First-principles data

Q: What does DFT (r2SCAN) give for a cubic antiperovskite Ca₃SiO(210) slab (terminated by a half layer of CaSi, with Ca₂O beneath, from the bulk band edges)?
A: The CBM depth below vacuum is 2.49 eV.

Task: estimate the r2SCAN+rVV10 with HSE06 band edges result for Se-site As in TiCuPSe₅ (P1̄) (Wyckoff site 2i, x = 0.09, y = 0.08, z = 0.29) (remark: further charges may be stable).
Answer: (+/0) donor level above the valence band 0.73 eV and (+/0) donor level below the conduction band 0.21 eV

Q: What does DFT (r2SCAN) give for the (01-12) surface of Ni3In2S2 (R-3m) (ending in S over 2 Ni)?
A: The work function Φ is 5.31 eV.

Task: estimate the DFT (r2SCAN) result for the (100) facet of magnesium hydroxyfluoride (Mg(OH)F) (Pnma) (O-terminated, with H beneath, from the bulk band edges).
Answer: E_vac − E_VBM 6.59 eV

Q: What does DFT (r2SCAN) give for a BiSc₄S₂(001) slab (Cmcm) (terminated by a half layer of ScBi, with Sc beneath)?
A: The average surface stress (fxx + fyy)/2 (positive in tension) is 1.0 N/m.

Q: What does r2SCAN with HSE06 band edges give for a vanadium-site vacancy in V₂Te₂O₉ (P2₁/c) (crystallographic site 4e, x/a = 0.29, y/b = 0.54, z/c = 0.26)?
A: The (3+/2+) triple donor level above the valence band is 0.02 eV, the (3+/2+) triple donor level below the conduction band is 3.21 eV, the (3-/5-) transition level above the valence band is 2.40 eV and the (3-/5-) transition level below the conduction band is 0.83 eV.

Task: estimate the DFT (r2SCAN) result for the (110) surface of cubic BaF2 (Fm-3m) (ending in BaF2 over BaF2).
Answer: vertical relaxation of surface barium (negative towards the centre of the slab) -0.14 Å and vertical relaxation of surface fluorine (negative towards the centre of the slab) -0.07 Å

Q: What does DFT (r2SCAN) give for the (010) surface of SbO(AsO4) (P212121) (ending in O over OAs, half a plane of O, O, Sb, O and O, from the bulk band edges)?
A: The CBM depth below vacuum is 8.68 eV.

Task: estimate the DD-RSH-CAM result for As-site Sn in InAsSe₃ (C2/m) (remark: further charges may be stable).
Answer: (+/-) transition level above the valence band 0.78 eV and (+/-) transition level below the conduction band 0.43 eV

Task: estimate the DFT (r2SCAN) result for a CoSc₃C₄(100) slab (Immm) (CoSc3C4-terminated, with CoSc3C4 beneath).
Answer: local magnetic moment of the topmost Co atoms 1.24 μB

Q: What does DFT (r2SCAN) give for the (101) surface of SrN2 (I4/mmm) (ending in Sr over N)?
A: The work function Φ is 3.34 eV.

Task: estimate the r2SCAN+U result for an orthorhombic ferric molybdate(100) slab (O-terminated, with O and MoO beneath).
Answer: surface energy 0.33 J m-2

Q: What does DFT (r2SCAN) give for a Ru₂CaGeP(101) slab (I4mm) (P-terminated, with Ru beneath and, on the other side, Ge-terminated, with Ru beneath)?
A: The surface energy γ̄ (mean of top and bottom surfaces) is 1.75 J m-2 and the mean direction-averaged surface stress (tensile positive) is 1.2 N/m.

Task: estimate the r2SCAN with HSE06 band edges result for Ge-site Sb in Hg₂Ge₂AsP₃ (C2) (in the growth regime where the defect forms most readily).
Answer: E_f(q = +1, EF = E_VBM) 0.58 eV and E_f(q = 0, EF = E_VBM) 1.07 eV

Task: estimate the DFT (r2SCAN) result for a neutral P-site vacancy in NiWP (P6̄2m) (2d (1/3, 2/3, z) with z = 0.5, P-rich chemical potentials).
Answer: defect formation energy 1.93 eV

Q: What does DFT (r2SCAN) give for a Sn₄IrLi(110) slab (I4/mcm) (terminated by 2 Sn, with Sn beneath)?
A: The work function Φ is 4.43 eV.

Q: What does r2SCAN+rVV10 with HSE06 band edges give for Sn-site Li in tin monoxide (SnO) (Pmn2₁) (in the growth regime where the defect forms most readily) (remark: further charges may be stable)?
A: The E_f(q = +1, EF = E_VBM) is 1.70 eV and the E_f(q = -1, EF = E_VBM) is 1.89 eV.

Q: What does hybrid DFT (HSE06) give for Zr-site vanadium in barium zirconium borate (BaZr(BO₃)₂) (R3̄)?
A: The (+/0) donor level above the valence band is 1.41 eV, the (+/0) donor level below the conduction band is 4.65 eV, the (0/-) acceptor level above the valence band is 2.77 eV, the (0/-) acceptor level below the conduction band is 3.29 eV, the (-/2-) double acceptor level above the valence band is 4.81 eV and the (-/2-) double acceptor level below the conduction band is 1.24 eV.

Q: What does r2SCAN with HSE06 band edges give for vanadium-site Mo in Ag₂VO₆As (P1̄)?
A: The (+/0) donor level above the valence band is 1.97 eV and the (+/0) donor level below the conduction band is 0.94 eV.

Task: estimate the DFT (r2SCAN) result for In-site W neighboring Zn-site Mg in IGZO (InGaZnO₄) (P2/m) (atomically ordered alloy) (remark: Mg_Zn–W_In(+3) may not be converged).
Answer: (3+/2+) triple donor level above the valence band 1.24 eV

Task: estimate the hybrid DFT (HSE06) result for a BeSiAsP(110) slab (I2₁2₁2₁) (BeSiAs₂-terminated, with BeSiP₂ beneath, from the bulk band edges).
Answer: E_vac − E_VBM 5.75 eV

Task: estimate the DD-RSH-CAM result for Ge-site Ni in HgAg₂GeTe₂S₂ (C2).
Answer: (0/-) acceptor level above the valence band 0.20 eV, (0/-) acceptor level below the conduction band 0.80 eV, (-/2-) double acceptor level above the valence band 0.34 eV and (-/2-) double acceptor level below the conduction band 0.67 eV

Q: What does r2SCAN with HSE06 band edges give for O-site N in MoDyO₄Cl (C2/m) (Wyckoff position 8j (0.2, 0.31, 0.15))?
A: The ZPL (e⁻ capture at q = 0) is 2.26 eV, the Franck-Condon shift dFC for capture of an electron by a center of charge 0 is 0.80 eV, the mean phonon energy of the q → q − 1 electron-capture transition with q = 0 is 70 meV, the lower bound on the Huang–Rhys factor S for electron capture in charge state 0 is 11.4, the configuration-coordinate crossing-point barrier for electron capture by the 0 charge state is 0.67 eV and the Eem (radiative e⁻ capture, initial charge 0) is 1.46 eV.

Q: What does hybrid DFT (HSE06) give for the (001) surface of SrW2O6 (C2/m) (ending in half a plane of Sr over 3 O, from the bulk band edges)?
A: The CBM depth below vacuum is 0.86 eV.